DFT results

[DFT (r2SCAN)] (100)-oriented Ga2AlAs3 surface (Cmc2_1): ionization potential = 5.44 eV
[DFT (r2SCAN)] Li4C4As (P2_1/m): V/N = 12.2 A^3/atom
[DFT (r2SCAN)] ordered CaSn0.5Ge0.5O3 (R3): G = 66 GPa, Young's modulus E = 172 GPa
[isotropic Eliashberg theory in r²SCAN] Ho4CSe3 (Cmmm): isotropic Eliashberg Tc = 0.1 K
[r²SCAN+rVV10] TiBi4 (P4/mcc), (310) surface: surface energy σ = 0.43 J/m²
[AMSET without the carriers' screening of phonons (r²SCAN's bands fitted to HSE06's, with spin-orbit coupling)] La3Cu3BiSb3 (C2): μp at 900 K from AMSET = 44 cm² V⁻¹ s⁻¹, AMSET-calculated p-type power factor maximized over carrier concentration at 900 K = 60.4 μW/(cm K²), Seebeck coefficient calculated with AMSET at 900 K and a hole concentration of 10¹⁹ cm⁻³ = 5 μV K⁻¹, peak p-type ZT at 900 K with an assumed lattice thermal conductivity = 1.63, second-best-axis μp at 900 K computed with AMSET = 46 cm² V⁻¹ s⁻¹, hole POP scattering rate at 900 K (undoped crystal) = 45.9 per ps
[r²SCAN+rVV10] Ru2ZrGe (Fm-3m): bulk modulus B = 229 GPa
[DFT (r2SCAN)] MgNb2N3 (P63/mmc): bulk modulus B = 258 GPa
[DFT (r2SCAN)] CaCu4As2 (R-3m): volumetric mass density = 6.66 g/cm³, atomization energy per atom = 3.75 eV atom⁻¹, density of states at the Fermi level = 0.183 per eV per atom
[r²SCAN+rVV10] MgHgSb2 (P21/c): E_form = -0.13 eV atom⁻¹
[r²SCAN+U] MgMnPt2O6 (R3): V/N = 11.1 A^3/atom
[DFT (r2SCAN)] CsSc4SbS4 (P-6m2): volumetric mass density = 4.19 g/cm³, energy relative to competing phases = 27 meV/atom, atomization energy per atom = 4.95 eV atom⁻¹, density of states at the Fermi level = 0.41 per eV per atom
[r²SCAN+U] VF2 (P4_2/mnm): volumetric mass density = 3.94 g/cm³, energy relative to competing phases = -142 meV/atom; vs measured: density = 3960 kg/m³ (tetragonal)
[G0W0@r²SCAN (with r²SCAN's spin-orbit coupling added)] MgNb2O4 (Pnnm): computed direct bandgap Eg,dir (G0W0 with SOC) = 2.27 eV, computed G0W0+SOC direct–fundamental gap difference = 0.05 eV
[DFT (r2SCAN)] Ba2Hf2Si3O12 (P213): V/N = 14.3 A^3/atom
[anisotropic Eliashberg theory in r²SCAN] Na2LiMgB6C6 (R3): Tc (anisotropic Eliashberg, r2SCAN) = 51.5 K